{"compound": "Cr3Mn4Se8", "space_group": "R-3m, no. 166", "method": "r2SCAN", "Mn 3d partial density of states at the Fermi level per eV per Mn atom": 0.069, "Cr 3d partial density of states at the Fermi level per eV per Cr atom": 0.83, "Se 4p partial density of states at the Fermi level per eV per Se atom": 0.16}
{"compound": "CuPd7As2", "space_group": "I4/mmm, no. 139", "method": "r2SCAN", "Pd 4d partial density of states at the Fermi level per eV per Pd atom": 0.27, "Cu 3d partial density of states at the Fermi level per eV per Cu atom": 0.27, "As 4s partial density of states at the Fermi level per eV per As atom": 0.059, "As 4p partial density of states at the Fermi level per eV per As atom": 0.45}
{"compound": "Pd2Co", "space_group": "Pnma, no. 62", "method": "r2SCAN", "Co 3d partial density of states at the Fermi level per eV per Co atom": 0.73, "Pd 4d partial density of states at the Fermi level per eV per Pd atom": 0.37}
{"compound": "Cu5Mg4Sc", "space_group": "P4/mmm, no. 123", "method": "r2SCAN", "Sc 3d partial density of states at the Fermi level per eV per Sc atom": 0.89, "Cu 3d partial density of states at the Fermi level per eV per Cu atom": 0.068}
{"compound": "PdCoYGe2", "space_group": "I-4m2, no. 119", "method": "r2SCAN", "Y 4d partial density of states at the Fermi level per eV per Y atom": 0.52, "Co 3d partial density of states at the Fermi level per eV per Co atom": 0.56, "Pd 4d partial density of states at the Fermi level per eV per Pd atom": 0.17, "Ge 4s partial density of states at the Fermi level per eV per Ge atom": 0.028, "Ge 4p partial density of states at the Fermi level per eV per Ge atom": 0.21}
{"compound": "CuNi4La", "space_group": "Cmmm, no. 65", "method": "r2SCAN", "La 5d partial density of states at the Fermi level per eV per La atom": 0.30, "La 4f partial density of states at the Fermi level per eV per La atom": 0.041, "Ni 3d partial density of states at the Fermi level per eV per Ni atom": 0.81, "Cu 3d partial density of states at the Fermi level per eV per Cu atom": 0.18}
{"compound": "Al2InRh5Y2", "space_group": "P4/mbm, no. 127", "method": "r2SCAN", "Y 4d partial density of states at the Fermi level per eV per Y atom": 0.37, "Rh 4d partial density of states at the Fermi level per eV per Rh atom": 0.38, "In 5s partial density of states at the Fermi level per eV per In atom": 0.044, "In 5p partial density of states at the Fermi level per eV per In atom": 0.39, "Al 3p partial density of states at the Fermi level per eV per Al atom": 0.24}
{"compound": "Hf2AsS2", "space_group": "R-3m", "method": "r2SCAN+rVV10", "Hf 5d partial density of states at the Fermi level per eV per Hf atom": 0.57, "As 4s partial density of states at the Fermi level per eV per As atom": 0.011, "As 4p partial density of states at the Fermi level per eV per As atom": 0.084, "S 3p partial density of states at the Fermi level per eV per S atom": 0.13}
{"compound": "Hf4Ti2Al3N3", "space_group": "C2/c", "method": "r2SCAN", "Hf 5d partial density of states at the Fermi level per eV per Hf atom": 0.47, "Ti 3d partial density of states at the Fermi level per eV per Ti atom": 0.81, "Al 3p partial density of states at the Fermi level per eV per Al atom": 0.16, "N 2p partial density of states at the Fermi level per eV per N atom": 0.051}
{"compound": "ZnCdPt2Li4", "space_group": "P-4m2, no. 115", "method": "r2SCAN", "Pt 5d partial density of states at the Fermi level per eV per Pt atom": 0.14, "Cd 4d partial density of states at the Fermi level per eV per Cd atom": 0.007, "Zn 3d partial density of states at the Fermi level per eV per Zn atom": 0.007}
{"compound": "Sn3AgLa2", "space_group": "Fmmm, no. 69", "method": "r2SCAN", "La 5d partial density of states at the Fermi level per eV per La atom": 0.65, "La 4f partial density of states at the Fermi level per eV per La atom": 0.066, "Ag 4d partial density of states at the Fermi level per eV per Ag atom": 0.039, "Sn 5s partial density of states at the Fermi level per eV per Sn atom": 0.026, "Sn 5p partial density of states at the Fermi level per eV per Sn atom": 0.14}
{"compound": "Ga3Mg5", "space_group": "Cmmm, no. 65", "method": "r2SCAN", "Ga 4s partial density of states at the Fermi level per eV per Ga atom": 0.063, "Ga 4p partial density of states at the Fermi level per eV per Ga atom": 0.52}
{"compound": "Pt6MgY", "space_group": "P4/mmm, no. 123", "method": "r2SCAN", "Y 4d partial density of states at the Fermi level per eV per Y atom": 0.34, "Pt 5d partial density of states at the Fermi level per eV per Pt atom": 0.91}
{"compound": "Ca3RhCu3", "space_group": "C2/m", "method": "r2SCAN", "Ca 3d partial density of states at the Fermi level per eV per Ca atom": 0.28, "Rh 4d partial density of states at the Fermi level per eV per Rh atom": 0.46, "Cu 3d partial density of states at the Fermi level per eV per Cu atom": 0.073}
{"compound": "GaZnPd2Mg", "space_group": "P21/m, no. 11", "method": "r2SCAN", "Pd 4d partial density of states at the Fermi level per eV per Pd atom": 0.16, "Zn 3d partial density of states at the Fermi level per eV per Zn atom": 0.006, "Ga 4s partial density of states at the Fermi level per eV per Ga atom": 0.10, "Ga 4p partial density of states at the Fermi level per eV per Ga atom": 0.37}
{"compound": "Ga6Fe6Y", "space_group": "Immm, no. 71", "method": "r2SCAN", "Y 4d partial density of states at the Fermi level per eV per Y atom": 0.38, "Fe 3d partial density of states at the Fermi level per eV per Fe atom": 0.51, "Ga 4s partial density of states at the Fermi level per eV per Ga atom": 0.025, "Ga 4p partial density of states at the Fermi level per eV per Ga atom": 0.27}
{"compound": "Yb2Pd2Cd", "space_group": "P4/mbm", "method": "r2SCAN", "Yb 5d partial density of states at the Fermi level per eV per Yb atom": 0.42, "Yb 4f partial density of states at the Fermi level per eV per Yb atom": 1.60, "Pd 4d partial density of states at the Fermi level per eV per Pd atom": 0.16, "Cd 4d partial density of states at the Fermi level per eV per Cd atom": 0.011}
{"compound": "WTa", "space_group": "P21/m, no. 11", "method": "r2SCAN", "Ta 5d partial density of states at the Fermi level per eV per Ta atom": 0.78, "W 5d partial density of states at the Fermi level per eV per W atom": 0.53}
{"compound": "Pd3Sr4Si", "space_group": "Pmm2, no. 25", "method": "r2SCAN", "Sr 4d partial density of states at the Fermi level per eV per Sr atom": 0.35, "Pd 4d partial density of states at the Fermi level per eV per Pd atom": 0.15, "Si 3p partial density of states at the Fermi level per eV per Si atom": 0.92}
{"compound": "BiZnSr2Sb", "space_group": "P21/m, no. 11", "method": "r2SCAN+rVV10", "Sr 4d partial density of states at the Fermi level per eV per Sr atom": 0.014, "Zn 3d partial density of states at the Fermi level per eV per Zn atom": 0.001, "Bi 6s partial density of states at the Fermi level per eV per Bi atom": 0.002, "Bi 6p partial density of states at the Fermi level per eV per Bi atom": 0.067, "Sb 5s partial density of states at the Fermi level per eV per Sb atom": 0.001, "Sb 5p partial density of states at the Fermi level per eV per Sb atom": 0.053}
{"compound": "Bi2IrTi6", "space_group": "P-62m, no. 189", "method": "r2SCAN", "Ti 3d partial density of states at the Fermi level per eV per Ti atom": 0.53, "Ir 5d partial density of states at the Fermi level per eV per Ir atom": 0.16, "Bi 6s partial density of states at the Fermi level per eV per Bi atom": 0.003, "Bi 6p partial density of states at the Fermi level per eV per Bi atom": 0.038}
{"compound": "La3RhIn3Pb2", "space_group": "P-62m", "method": "r2SCAN", "Pb 6p partial density of states at the Fermi level per eV per Pb atom": 0.13}
{"compound": "CuMg4Y5", "space_group": "P4/mmm, no. 123", "method": "r2SCAN", "Y 4d partial density of states at the Fermi level per eV per Y atom": 1.07, "Cu 3d partial density of states at the Fermi level per eV per Cu atom": 0.11}
{"compound": "Al4CuRhY2", "space_group": "Amm2, no. 38", "method": "r2SCAN", "Y 4d partial density of states at the Fermi level per eV per Y atom": 0.64, "Rh 4d partial density of states at the Fermi level per eV per Rh atom": 0.26, "Cu 3d partial density of states at the Fermi level per eV per Cu atom": 0.066, "Al 3p partial density of states at the Fermi level per eV per Al atom": 0.30}
{"compound": "Ni5S4", "space_group": "I-42m, no. 121", "method": "r2SCAN", "Ni 3d partial density of states at the Fermi level per eV per Ni atom": 0.95, "S 3p partial density of states at the Fermi level per eV per S atom": 0.56}
{"compound": "InRu5Si4", "space_group": "P4/mmm, no. 123", "method": "r2SCAN", "Ru 4d partial density of states at the Fermi level per eV per Ru atom": 0.24, "In 5s partial density of states at the Fermi level per eV per In atom": 0.018, "In 5p partial density of states at the Fermi level per eV per In atom": 0.16, "Si 3p partial density of states at the Fermi level per eV per Si atom": 0.074}
{"compound": "Pd2Nb", "space_group": "I4/mmm, no. 139", "method": "r2SCAN", "Nb 4d partial density of states at the Fermi level per eV per Nb atom": 1.11, "Pd 4d partial density of states at the Fermi level per eV per Pd atom": 0.16}
{"compound": "Zn2Pd2CaSr", "space_group": "P-3m1, no. 164", "method": "r2SCAN", "Sr 4d partial density of states at the Fermi level per eV per Sr atom": 0.40, "Ca 3d partial density of states at the Fermi level per eV per Ca atom": 0.30, "Pd 4d partial density of states at the Fermi level per eV per Pd atom": 0.11, "Zn 3d partial density of states at the Fermi level per eV per Zn atom": 0.006}
{"compound": "Cu9Mn3Gd2P7", "space_group": "P-6, no. 174", "method": "r2SCAN", "Gd 5d partial density of states at the Fermi level per eV per Gd atom": 0.14, "Gd 4f partial density of states at the Fermi level per eV per Gd atom": 0.024, "Mn 3d partial density of states at the Fermi level per eV per Mn atom": 0.10, "Cu 3d partial density of states at the Fermi level per eV per Cu atom": 0.034, "P 3p partial density of states at the Fermi level per eV per P atom": 0.092}
{"compound": "Ga5Rh2Sr", "space_group": "Immm, no. 71", "method": "r2SCAN", "Sr 4d partial density of states at the Fermi level per eV per Sr atom": 0.32, "Rh 4d partial density of states at the Fermi level per eV per Rh atom": 0.50, "Ga 4s partial density of states at the Fermi level per eV per Ga atom": 0.042, "Ga 4p partial density of states at the Fermi level per eV per Ga atom": 0.33}
{"compound": "Al6Au12Ag", "space_group": "R-3, no. 148", "method": "r2SCAN", "Ag 4d partial density of states at the Fermi level per eV per Ag atom": 0.043, "Au 5d partial density of states at the Fermi level per eV per Au atom": 0.077, "Al 3p partial density of states at the Fermi level per eV per Al atom": 0.33}
{"compound": "LaPtGa2Al", "space_group": "Imm2", "method": "r2SCAN", "La 5d partial density of states at the Fermi level per eV per La atom": 0.75, "La 4f partial density of states at the Fermi level per eV per La atom": 0.10, "Pt 5d partial density of states at the Fermi level per eV per Pt atom": 0.21, "Ga 4s partial density of states at the Fermi level per eV per Ga atom": 0.034, "Ga 4p partial density of states at the Fermi level per eV per Ga atom": 0.30, "Al 3p partial density of states at the Fermi level per eV per Al atom": 0.37}